At the rev-vdW-DF2 level, an ordered monolayer of the thiol C7H8S (R-SH → RS* + H*, R = benzyl, H* on a surface anion) on bare GaN(10-10) (3.04 molecules per nm², 1 per cell) (remark: this kind of calculation missed its lab check) shows a height of the monolayer's topmost atom above that of the uncoated surface, excluding hydrogen atoms of 5.7 Å. According to HSE06, the O–Al complex (OC–AlC) in diamond (C) (charge 0, spin 1/2, about Cs symmetry, nucleus: C with 4 C at 1.53 to 1.55 Å, 2.34 Å from the atom with the most spin) has an A(¹³C) principal value (smallest in magnitude) of 25.4 MHz, a principal ¹³C hyperfine coupling constant of intermediate magnitude of 26.0 MHz, a largest-magnitude principal value of the ¹³C hyperfine tensor of 36.3 MHz and a core spin-polarisation contribution to the ¹³C Fermi contact term of -2.88 MHz. At the harmonic transition-state theory on RPBE//rev-vdW-DF2 level, CH3CH2I* → CH2CH2I* + H* on acac-precovered Rh(111) (1.9 acac/nm²) (1.57 nm² cell, acac: acetylacetonate) (remark: the reactant is unbound in this method, so this means little) shows a log10 k_f(200 °C) in s⁻¹ of 0.5, a log10 k_f(300 °C) in s⁻¹ of 2.5 and a log10 k_f(400 °C) in s⁻¹ of 3.9. At the PBE0-D3(BJ) on r2SCAN+rVV10 geometries level, the reaction Ge-S + NH3 → Ge-NH2 + H-S of one molecule with one Ge-S bond in GeS2 in non-crystalline form (mean over 3 typical bonds) (remark: barely checked against measurements; a learned potential made the glass; probably about 0.2 eV too low, to judge by coupled cluster on molecules; at some sites a higher saddle may lie on the way) shows a relative TS energy ΔE_TS (w.r.t. the gas-phase reactant and guest-free glass) of 1.07 eV. At the harmonic transition-state theory on rev-vdW-DF2 level, the reaction Ru(C6H6)(chd)* + O* → Ru(cyclo[CCHCHCHCHCH])(chd)* + OH* on Ru(10-11) (chd: 1,3-cyclohexadiene) (remark: this method missed its lab check on barriers; an adsorbate's ring lies on the surface, and has nearly left its metal) shows a log10 of the site-normalized backward rate constant in s⁻¹ at unit coverages, 300 °C of -20.3. At the G0W0@ωB97X-D3(BJ)//ωB97X-D3(BJ) level, gaseous Ni(CO)2(OH2) (name: aquadicarbonylnickel) (remark: not checked against measurements) shows a binding energy of the occupied level numbered 7 from the HOMO, degenerate sets counted once of 14.3 eV, a binding energy of the occupied level numbered 8 from the HOMO, degenerate sets counted once of 15.2 eV, a binding energy of the occupied level numbered 9 from the HOMO, degenerate sets counted once of 15.2 eV, a binding energy of the occupied level numbered 10 from the HOMO, degenerate sets counted once of 16.7 eV, a binding energy of the occupied level numbered 11 from the HOMO, degenerate sets counted once of 18.3 eV and a binding energy of the occupied level numbered 12 from the HOMO, degenerate sets counted once of 20.5 eV. At the r2SCAN+rVV10 level, the ligand transfer F* + Ga(NMe2)3 → NMe2* + GaF(NMe2)2, which hands NMe2 to a top In atom (originally bonded to 6 F) on InF3 (01-12) surface (1.17 nm² cell) (remark: the saddle may be that of another motion) shows a ZPE(TS) − ZPE(adsorbed state) of -0.02 eV and a ZPE(TS) − ZPE(separated reactants) of -0.03 eV. At the ωB97M-V//ωB97X-D3(BJ) level, the gas-phase abstraction Cu(hfac)(cod) + H → Cu(cyclo[CH2CH2CHCHCH2CHCHCH])(hfac) + H2 (cod: 1,5-cyclooctadiene, hfac: hexafluoroacetylacetonate) (remark: this method missed its lab check on transition metals' reaction enthalpies) shows a 298 K reaction enthalpy of -69.5 kJ mol⁻¹, a reaction Gibbs energy Δ_rG at 100 °C and 1 bar of -78.8 kJ mol⁻¹, a reaction Gibbs energy Δ_rG at 200 °C and 1 bar of -81.4 kJ mol⁻¹, a reaction Gibbs energy Δ_rG at 300 °C and 1 bar of -84.2 kJ mol⁻¹ and a reaction Gibbs energy Δ_rG at 400 °C and 1 bar of -87.0 kJ mol⁻¹. According to DD-PBE0 on HSE06 geometries, W on Si's site in diamond cubic Si in Fd-3m (charge -1, spin 1/2, about D2d symmetry, nucleus: W with 4 Si at 2.41 Å, part of the defect and with the most spin) (remark: transition-metal guests' couplings missed their lab check; much of the isotropic part may be the PAW potential's error; the PAW potential made test molecules' isotropic parts too large; the orbital term is left out, and may be large; the isotropic part lacks core polarization) has a ¹⁸³W isotropic hyperfine coupling constant of -50.7 MHz. At the ωB97X-D3(BJ) level, the transition state of the gas-phase protolysis Pt(CH3)2(CO)2 + N2H4 → Pt(NH2NH)(CH3)(CO)2 + CH4 (singlet path) shows a length of the breaking Pt–C bond of 2.60 Å, a bond order (Mayer) of the Pt–C bond undergoing cleavage of 0.40, a length of the breaking H–N bond of 1.22 Å, a bond order (Mayer) of the H–N bond undergoing cleavage of 0.45, a forming Pt–N bond length of 2.15 Å and a Mayer bond order between the bond-forming Pt and N atoms of 0.45. At the ωB97M-V/SMD//B3LYP-D4 level, the B(OH)2-OSi(OH)3 + F⁻ reaction in water (B-O cleavage, borosilicate glass cluster model) (6 further explicit waters, etchant at 1 mol/L, associative path) (remark: this method missed its lab check) shows a maximum Gibbs energy rise from the reactants or any minimum to a later transition state at 25 °C of 56.4 kJ mol⁻¹, a log10 of the Eyring rate constant per bond (s⁻¹) at 25 °C and 1 M etchant of 2.9 and a log_10 of the second-order transition-state theory rate constant per bond in M⁻¹ s⁻¹ (25 °C, dilute limit) of 4.6. According to r2SCAN, F on O's site next to a vacancy of O in HfSiO4 in I41/amd (charge -1) (remark: such values missed their lab check) has an initial-state O 1s core-level binding-energy shift relative to the perfect crystal, averaged over 2 atoms 3.9 Å from the defect center of -0.20 eV, an O 1s initial-state CLS (binding-energy scale, perfect-crystal reference) of one atom at a distance of 4.0 Å from the defect centre of -0.20 eV, a Si 2p initial-state CLS (binding-energy scale, perfect-crystal reference) of one atom at a distance of 4.0 Å from the defect centre of -0.57 eV, an initial-state O 1s core-level binding-energy shift relative to the perfect crystal, averaged over 2 atoms 4.2 Å from the defect center of -0.69 eV, an O 1s initial-state CLS (binding-energy scale, perfect-crystal reference) of one atom at a distance of 4.4 Å from the defect centre of -0.50 eV and an O 1s initial-state CLS (binding-energy scale, perfect-crystal reference) of one atom at a distance of 5.8 Å from the defect centre of -0.86 eV. According to harmonic transition-state theory on r2SCAN+rVV10//rev-vdW-DF2, the reaction Co(CH3C(O)CC(CH3)O)(acac)2* → Co(acac)2* + CH3C(O)CC(CH3)O* on Co/Si-terminated CoSi2(110) (acac: acetylacetonate) (remark: the same calculation in rev-vdW-DF2 missed its lab check on barriers; the barrier may be too low, as DFT didn't follow the whole path; the saddle is mainly another motion than the bond's breaking) has a log10 k_f(200 °C) in s⁻¹ of 11.0, a log10 k_f(300 °C) in s⁻¹ of 11.3 and a log10 k_f(400 °C) in s⁻¹ of 11.5. According to r2SCAN, Zn-doped GaAlAs2 (P-4m2, 3.12% of Ga sites substituted, 3.4×10²⁰ cm⁻³) (ordered alloy, periodic array of neutral dopants, at the undoped r2SCAN lattice) (remark: not checked against measurements) has a mean normal strain (ε_xx + ε_yy + ε_zz)/3 on freeing the cell of -0.009 %, a c-axis lattice strain upon cell relaxation of 0.012 %, an in-plane lattice strain (⊥ c) on relaxing the cell of -0.019 %, a solute lattice expansion coefficient (linear strain per solute number density) of -0.26 Å^3 and a calculated ΔE_g from dopant-induced strain only of 0.000 eV. According to r2SCAN, Br at a vacancy trap on the Au sublattice of Al2Au in Fm-3m (Br next to 8 Al) has an energy quantum of the softest of the three localised bromine vibrations with the host held fixed of 9 meV, an energy quantum of the second-highest of the three localised bromine vibrations with the host held fixed of 9 meV and a vibrational quantum hν of Br in a rigid host (stiffest of three modes) of 9 meV. At the r2SCAN level, an extra H atom in amorphous Ta75Si25 (in one cell, at the most stable site, with nearby atoms Ta 1.96, Ta 1.97, Ta 1.98, Ta 2.09 Å away) (remark: a learned potential made the glass) shows a QTAIM charge on H of -0.67 e, an approximate V̄_H per atom of 1.6 Å^3 and a Δr_max over all host atoms (found for Ta) of 0.06 Å.